Computed values

r²SCAN gives KNaLaNbO5 in P4/nmm, tetragonal an isochoric specific heat at 298 K of 0.489 J/(g K).
r²SCAN+U gives Li2CoCl4 in P2/m, monoclinic an isochoric specific heat at 298 K of 0.755 J/(g K).
r²SCAN predicts that Mg5CdO6 in C2/m has an isochoric specific heat at 298 K of 0.702 J/(g K).
r²SCAN predicts that BaPdV2O8 in P-3, trigonal has an isochoric specific heat at 298 K of 0.462 J/(g K).
r²SCAN gives Na5Hf2F13 in C2/m, monoclinic an isochoric specific heat at 298 K of 0.598 J/(g K).
r²SCAN predicts that ZnSeF in C2, monoclinic has an isochoric specific heat at 298 K of 0.416 J/(g K).
r²SCAN predicts that LiIO3 in P63 has an isochoric specific heat at 298 K of 0.527 J/(g K).
r²SCAN+rVV10 predicts that potassium tetrathiophosphate in Pnma, orthorhombic has an isochoric specific heat at 298 K of 0.647 J/(g K).